HISS predicts that substitutional Sc on the Si site (ScSi) in zinc blende SiC (net spin 0 μB at charge +1 and 1 μB at charge 0) (remark: the spin is unsure; may be a broken-symmetry spin state; such barriers missed their lab check, and real ones can be far lower) has a classical capture barrier from the configuration-coordinate curves (hole capture at charge 0) of 0.03 eV and a Marcus capture barrier (hole capture at charge 0) of 0.03 eV.

PBEsol predicts that cation-codoped polar orthorhombic ZrO$_{2}$ containing Zn (6.25% of cation sites) and Mo (6.25% of cation sites) (stress-free, one quasi-random Zr28Zn2Mo2O64 cell, uniform polarization reversal with the polar and spacer layers swapping roles) (remark: the same calculation in r2SCAN+rVV10 missed its lab check; real films switch at far lower fields) has an intrinsic coercive field from the path's steepest slope (forward) of 5.7 MV/cm and an intrinsic coercive field from the path's steepest slope (backward) of 6.0 MV/cm.

r2SCAN+rVV10 gives Hf$_{0.5}$Zr$_{0.5}$O$_{2}$ in the tetragonal P42/nmc phase with 6.25% strontium and 12.5% tantalum substitution on the cation sublattice (stress-free, one quasi-random Hf13Zr13Ta4Sr2O64 cell) (remark: not checked against measurements; the tetragonal cell is distorted, and is tetragonal only on average) a shortest edge of the pseudocubic cell of 5.106 Å, a middle edge of the pseudocubic cell of 5.122 Å and a longest edge of the pseudocubic cell of 5.152 Å.

HSE06 gives Ga on Al's site next to a vacancy of Al in wurtzite AlN in P63mc (charge -2, spin 1/2, about Cs symmetry, nucleus: Ga with 4 N at 1.91 to 1.95 Å, part of the defect, 1.92 Å from the atom with the most spin) (remark: the isotropic part lacks core polarization) a principal ⁶⁹Ga hyperfine value (smallest in size) of -85.6 MHz, a principal ⁶⁹Ga hyperfine value (middle in size) of -93.8 MHz and a principal ⁶⁹Ga hyperfine value (largest in size) of -96.9 MHz.

transition-state theory on PBEsol predicts that one adsorbed silver atom at a step with a triangular microfacet (B type) on the (0001) surface of zirconium (remark: the same calculation in r2SCAN+rVV10 missed its lab check on barriers; only a scale, as the barrier is under 3 kT) has a rate per path of hopping on the terrace (25 °C) of 2.7e+11 s⁻¹, a rate per path of hopping on the terrace (100 °C) of 3.7e+11 s⁻¹, a rate per path of hopping on the terrace (250 °C) of 5.4e+11 s⁻¹ and a rate per path of hopping on the terrace (400 °C) of 6.5e+11 s⁻¹.

r2SCAN ΔSCF on r2SCAN+rVV10 geometries gives a Cl atom (bonded to Mo; one of 2 alike) of intact adsorbed MoO2Cl2 on amorphous HfO2 with 6.7 F per nm² (coverage 0.84 per nm²) (remark: its lab check passed, but had no case like this; one small patch, and a learned potential made the glass; the surface is metastable, as it has a lower form; at best metastable, as a reacted form is lower; less sure, as electrons probably drifted into a level that the hole pulls down) a core-level Cl 2p3/2 binding energy (from the vacuum level of the adsorbate-free surface, calibrated to one measured line) of 205.99 eV.

r2SCAN+rVV10 predicts that a loss peak (mostly the O-H stretch of OH bonded to Ga and In; the higher in wavenumber of 2 such) in the infrared difference spectrum (after less before, reacting groups only, field normal to the surface, 20 cm-1 line width) of the step O-H* + AlMe3 → O-AlMe2* + CH4 on amorphous InGaZnO4 with 6.9 OH per nm² (1.2 nm² cell) (remark: such values missed their lab check in r2SCAN+rVV10; one small patch, and a learned potential made the glass; the product may have lower forms) has a harmonic wavenumber of 3800 cm-1.

HSE06 ΔSCF on r2SCAN geometries predicts that a pair made of an interstitial F atom and substitutional S (F$_\text{i}$–S$_\text{Ge}$) in diamond-cubic Ge (at the measured lattice, charge +1, atom: F with 1 Ge at 1.90 Å, part of the defect) (remark: such values missed their lab check, which had only other elements; one k-point can split like atoms by about 0.3 eV) has a core-level F 1s binding-energy shift (relative to interstitial F at charge -1) of 1.94 eV.

HSE06 on r2SCAN geometries predicts that an O atom (bonded to 3 In and 1 Zn; to 3 In and 1 Ga without the defect; 2.69 Å from the defect) at an O vacancy holding one H (charge +1; as H on metal; the missing O was bonded to 1 In, 2 Ga and 1 Zn; nearest metals Ga at 1.8 Å, Zn at 1.8 Å, In at 2.2 Å, Ga at 2.9 Å and In at 3.7 Å) in In-Ga-Zn oxide (amorphous, 2:1:1 metal atomic ratio) (remark: such values missed their lab check; a learned potential made the glass) has a quadrupole coupling C_Q of ¹⁷O of 2.97 MHz.

r2SCAN+rVV10 gives the etch step (*O)3Si(OCH3) + HF(g) + HF(g) → (*O)2SiF(OCH3) + *OH + HF(g) (HF breaking the Si-O back bond, with a second HF as the proton's relay) on α-cristobalite SiO2(101) with 4.9 OCH3 per nm² (1.63 nm² cell) (remark: not checked against measurements) a co-adsorption energy of both molecules before reaction (negative if bound) of -1.05 eV, a reaction energy (from the separated reactants to the separated products) of 0.28 eV, a reaction energy (from the separated reactants to the separated products, at the best site found) of -0.47 eV and a reaction energy (from the separated reactants to the adsorbed products, before desorption) of -0.15 eV.

r2SCAN predicts that a V_O–H pair near the orthorhombic HfO$_{2}$(100)/amorphous SiO$_{2}$ heterointerface (0.3 Å into the orthorhombic HfO2 from interface 1) (remark: one site in one model; a metastable level in HSE06; the passivant doesn't stay bonded at the defect; includes a wider rearrangement of the stack; its depth differs with its charge; the same calculation in HSE06 missed its lab check) has a transition level above valence band of orthorhombic HfO2 (0/-1) of 2.62 eV.

rev-vdW-DF2 gives ring opening of adsorbed cyclo[CCH(O)CH$_{2}$CH$_{2}$CCHCHCH] to CHCHCCH(O)CH$_{2}$CH$_{2}$CCH* on Rh(100) a C-C distance in the transition state (breaking bond) of 1.91 Å, a magnitude of the transition state's imaginary frequency (rigid slab) of 558 cm-1, a net Bader charge on the adsorbate in the transition state of -0.94 e and a zero-point correction to the forward barrier of -0.07 eV.

HSE06 ΔSCF on r2SCAN geometries predicts that a pair made of substitutional Si on the Y site and substitutional Al on the Y site (SiY–AlY) in C-type Y$_{2}$O$_{3}$ (charge -1, on the Y site with 6 O at 2.28 Å and the Y site with 6 O at 2.25 to 2.33 Å, atom: O with 1 Al at 1.79 Å and 2 Y at 2.26 to 2.40 Å, 1.8 Å from the defect) (remark: such values missed their lab check) has a core-level O 1s binding-energy shift (relative to the perfect crystal) of -0.91 eV.

r2SCAN predicts that a pair made of substitutional Ge on the Al site and substitutional Ca on the Al site (GeAl–CaAl) in alpha-Al$_{2}$O$_{3}$ in R$\bar{3}$c, no. 167 (in its lowest form at each charge) (remark: not checked against measurements) has a relaxation volume (charge 0) of 13.0 Å³, a slope of the formation energy with tensile biaxial strain in the (001) plane (charge 0) of -412 meV/% and a slope of the formation energy with tensile strain under uniaxial stress along [100] (charge 0) of -145 meV/%.

one-shot HSE06 on r2SCAN+rVV10 orbitals and geometries predicts that a free-standing ZrO$_{2}$ slab (parent phase: polar orthorhombic Pca21, orientation: (101), cation layers: 8) (polar axis c, with 1 HF taken up on each face per 37 Å² cell) (remark: this method missed its lab check; it may have no barrier to the lower form; sensitive to the arrangement of H; only metastable; the k-mesh can miss a band edge) has an ionisation energy (from the bulk band edge, polarization's positive face) of 7.48 eV and an ionisation energy (from the bulk band edge, polarization's negative face) of 9.43 eV.

harmonic transition-state theory on optB88-vdW//rev-vdW-DF2 gives AlI$_{3}$(ad) → AlI$_{2}$(ad) + I(ad) on Al/Rh-terminated RhAl(110) precovered with 5.9 × 10¹⁴ Cl atoms/cm² (1.01 nm² cell) (remark: the same calculation in rev-vdW-DF2 missed its lab check on clean surfaces' barriers; the saddle has no imaginary mode on a rigid slab; may be too fast, as any rise to the separated fragments isn't counted) a log10 of the reaction probability per collision from the gas (300 °C, if the layer doesn't block it) of 0.0.